DFT results

Crystal; Space group; Theory; Result
Ba4TeAt4; C2/m; r2SCAN+rVV10; "field gradient Vzz (Te) 1.22 ×10²¹ V/m²; field gradient's asymmetry (Te) 0.09"
Ag5AuSn2; Pbam; DFT-r2SCAN; "mean Bader charge (Ag) -0.03 e; mean Bader charge (Au) -0.57 e; mean Bader charge (Sn) 0.37 e"